First-principles data

| compound | space group | functional | result |
|---|---|---|---|
| Cs2SnGeBr6 | Amm2, #38 | HSE06 with spin-orbit coupling | Rashba parameter at the conduction band minimum (HSE06) 0.28 eV Å; α_R (VBM, HSE06) 0.33 eV Å; overall single-axis fraction of the CBM spin texture (HSE06) 58 %; difference between the minimum direct gap and the fundamental gap (HSE06+SOC) 0.00 eV; HSE06-calculated overall uniaxial share of spin polarisation at the valence band edge 58 %; valley splitting energy at the top of the valence band with the HSE06 hybrid functional 0.000 meV |
| Cs2CaGeI6 | Amm2, #38 | HSE06 with spin-orbit coupling | Rashba parameter at the conduction band minimum (HSE06) 0.46 eV Å; HSE06 single-axis weight of the spin polarisation at the bottom of the conduction band 100 %; overall single-axis fraction of the CBM spin texture (HSE06) 100 %; valley splitting energy at the top of the valence band with the HSE06 hybrid functional 0.000 meV; difference between the minimum direct gap and the fundamental gap (HSE06+SOC) 0.03 eV |